GGA-PBEsol predicts that Pt3Pd3GeSi2 (No. 189) (ε_biax = +3.6% in the (0001) plane, all other strains zero) has a N(E) within ~0.2 eV of EF of 0.199 states/eV per atom. GGA-PBE gives HgMgS2 (No. 156) a ΔHf of -0.76 eV atom⁻¹. r2SCANh gives VBr2 (No. 164) (constrained to the VI2 lattice) a calculated Eg of 3.41 eV. GGA-PBEsol gives TiCuNi2 (R3m) a magnetic moment of 0.13 μ_B/atom.